H-transfer step from adsorbed CCH2CHCC to the Ir(100) surface, CCH2CHCC* → CCHCHCC* + H* by harmonic transition-state theory on r²SCAN+rVV10//rev-vdW-DF2 (remark: the same calculation in rev-vdW-DF2 missed its lab check on barriers) → log10 of the forward rate constant in s⁻¹ at 200 °C 5.6, log10 of the forward rate constant in s⁻¹ at 300 °C 6.9, log10 of the forward rate constant in s⁻¹ at 400 °C 7.9, common logarithm of the rate constant of the back reaction in s⁻¹ per site, at 300 °C and unit coverages 3.2
step O3* → O2* + O* on hfac-precovered Rh(211) (1.7 hfac/nm²), 1.78 nm² cell, hfac: hexafluoroacetylacetonate by harmonic transition-state theory on r²SCAN+rVV10//rev-vdW-DF2 (remark: the same calculation in rev-vdW-DF2 missed its lab check on clean surfaces' barriers; it may split as it lands; the layer has a lower arrangement that the search missed; the search may have missed a lower arrangement of the layer; the slab's lower magnetic state isn't used) → log10 of the forward rate constant in s⁻¹ at 200 °C 12.3, log10 of the forward rate constant in s⁻¹ at 300 °C 12.4, log10 of the forward rate constant in s⁻¹ at 400 °C 12.5
reaction MoH2(EtCp)2* → MoH2(cyclo[C(CHCH3)CHCHCHCH])(EtCp)* + H* on Mo(110) precovered with 9.1 H per nm², 1.75 nm² cell by harmonic transition-state theory on optB88-vdW//rev-vdW-DF2 (remark: the same calculation in rev-vdW-DF2 missed its lab check on clean surfaces' barriers; an adsorbate's ring lies on the surface, and has nearly left its metal; may be too fast, as any rise to the separated fragments isn't counted) → log10 of the forward rate constant in s⁻¹ at 200 °C 6.3, log10 of the forward rate constant in s⁻¹ at 300 °C 7.4, log10 of the forward rate constant in s⁻¹ at 400 °C 8.2
the reaction Ru(CH2CHCHCH2)(PhEt)* → Ru(cyclo[C(CH2CH2)CHCHCHCHCH])(CH2CHCHCH2)* + H* on Ru(10-15) precovered with 5.9 NH per nm², 1.69 nm² cell, PhEt: ethylbenzene by harmonic transition-state theory on rev-vdW-DF2 (remark: this method missed its lab check on clean surfaces' barriers; the layer rearranges into a higher form than its reference, and a lower one may exist; the barrier may be far too high, as the path may not begin at the reactant's lowest pose; the search may have missed a lower arrangement of the layer; may be too fast, as any rise to the separated fragments isn't counted) → log10 of the forward rate constant in s⁻¹ at 200 °C 3.3, log10 of the forward rate constant in s⁻¹ at 300 °C 4.8, log10 of the forward rate constant in s⁻¹ at 400 °C 5.9